Computed values

Q: What does SevenNet-l3i5 (machine-learned potential) give for La$_{2}$LuAlO$_{6}$ in R$\bar{3}$ (remark: doubtful: the cell is unstable against strain in DFT)?
A: The bulk elastic modulus is 159 GPa.

Q: What does r2SCAN+rVV10 give for 1:2 ordered perovskite barium magnesium niobate (uniaxial [0001] strain of -2.4%)?
A: The m$_{e}$* is 0.76 m_e.

Task: estimate the PBE0@PBE result for MgCdHfGeO6 in R3.
Answer: calculated band gap E$_{g}$ 5.45 eV

Q: What does DFT (r2SCAN) give for Ca$_{4}$GeN$_{4}$ in P2$_{1}$/c (+1.5% (010) biaxial strain)?
A: The calculated band gap E$_{g}$ is 1.80 eV.

Q: What does PBE+U give for Tl$_{2}$CrO$_{2}$F in P$\bar{3}$m1?
A: The enthalpy of formation is -1.68 eV atom⁻¹.

Task: estimate the MACE-MPA-0 (machine-learned potential) result for WGeO4 in P4/mmm (remark: without LO-TO splitting).
Answer: ω$_{max}$(Γ) 552 cm^-1

Task: estimate the DFT-PBE result for K$_{2}$CuAs in Cmcm (at 3 GPa) (remark: without LO-TO splitting).
Answer: ω$_{max}$(Γ) 286 cm^-1

Q: What does DFT (LDA) give for BeHg$_{3}$Zn$_{2}$S$_{6}$ in Cm?
A: The m$_{e}$* is 0.07 m_e.